Compound & Symmetry & Case & Functional & Remark & Electron affinity (EA) [eV] \\
\hline
orthorhombic BaCaCdPAs(100) slab & Cmc2$_1$ & 8.7 Å thick film & HSE06 & - & 2.6 \\
tetragonal K$_2$LaReN$_4$(100) slab & I$\bar{4}$ & 9.1 Å thick film & r2SCAN+SOC & - & 2.5 \\
Bi$_3$InSb$_2$Te$_9$ & - & neutral Te vacancy (V$_{\mathrm{Te}}$) (site 2 of 9) in a sheet, 30-atom supercell & r2SCAN & doubtful & 4.7 \\
K5AuI4 & I4/mmm & (100) surface, 9.8 Å film & HSEsol & - & 2.0 \\
Sb$_2$S$_3$ & - & neutral Sb vacancy (V$_{\mathrm{Sb}}$) (3-fold site) in a sheet, 30-atom supercell & HSE03 & doubtful & 5.2 \\
triclinic CuNbO$_3$(010) slab & P$\bar{1}$ & 9.0 Å thick film & r2SCAN & - & 4.0 \\
rhombohedral Cd$_3$ZnS$_3$Te(11$\bar{2}$0) slab & R3m & 8.3 Å thick film & HSE06 & - & 4.2 \\
wolframite-type GaNbO$_4$(010) slab & - & 11.1 Å thick film & EV93 & - & 3.8 \\
scheelite-type ScVO4 & I41/a & (001) surface, 5.3 Å film & HISS & - & 4.2 \\
tetragonal Sc$_2$InAlN$_4$(110) slab & P4mm & 4.5 Å thick film & PBEsol & - & 2.5 \\
Rh$_2$O$_3$(II) & - & (100) slab, 7.2 Å thick film & rev-vdW-DF2 & - & 4.5 \\
tetragonal LaTaO$_4$(101) slab & I4$_1$/a & 9.7 Å thick film & vdW-DF2 & - & 2.0 \\